Computed values

BaSrLa₂Au₈ [Immm] / r2SCAN+D3(BJ)-ATM (remark: doubtful: this method may have relaxed the cell to another structure than the given one) / alloy formation enthalpy from the P6/mmm parent compounds BaLaAu₄ and SrLaAu₄ 1.886 meV/atom